First-principles data

| compound | space group | system | method | remark | result |
|---|---|---|---|---|---|
| Al5 Cu3 Pt2 | P4/mmm | +1.2% uniaxial strain along [110] | DFT-LDA | - | density of states within about 0.2 eV of the Fermi energy 0.275 states/eV per atom |
| MnFe3 | R-3m | - | PET-OMat-S (machine-learned potential) | - | bulk modulus K 170 GPa |
| GdZnSi | P-6m2 | - | DFT (PBEsol) | - | atomic volume 19.4 Å3/atom |
| Hf1 O6 Pd2 | P-31m | - | DFT (r2SCAN) | - | E_form -1.59 eV per atom |
| Nb1 Ni1 Pt1 | Pma2 | - | MACE-MPA-0 (machine-learned potential) | without LO-TO splitting | highest phonon wavenumber at q = 0 (without LO–TO splitting) 324 cm-1 |
| Eu4 O1 Sb2 | I4/mmm | +1.6% biaxial strain in the (001) plane | SevenNet-l3i5 (machine-learned potential) | - | atomic volume 29.3 Å3/atom |
| stannite CZGeS | - | +4.5% shear strain between [001] and [100] | PBEsol+D3(BJ) | - | E_strained − E_unstrained 5.546 meV/atom; shearing stress 2.220 GPa |
| C2H6Cl2STe | P21 | - | mBEEF | - | calculated direct gap Eg,dir 2.721 eV |